| crystal | space group | method | elastic constant C44 [GPa] | Poisson's ratio (Hill average) | longitudinal speed of sound in a polycrystal [km/s] | transverse speed of sound in a polycrystal [km/s] | elastic Debye temperature [K] |
|---|---|---|---|---|---|---|---|
| CuGaGe | F-43m | GGA-PBEsol | 30.74 | 0.375 | 4.254 | 1.901 | 252.4 |
| ordered Cd0.5Mg0.5Se0.25Te0.75 | #160 | PET-OMAD-S (machine-learned potential) | 10.66 | 0.356 | 3.418 | 1.614 | 170.3 |
| SrMgAg2Zn2 | P-3m1 | PET-OMat-S (machine-learned potential) | 15.87 | 0.308 | 3.529 | 1.859 | 219.9 |
| SnCoSb | #216 | N12 | 21.08 | 0.365 | 4.176 | 1.927 | 241.5 |